According to DFT-HSE06, CuPuS$_{2}$SeTl (P2$_{1}$/m) has a calculated spin-resolved band gap (one channel) of 2.73 eV.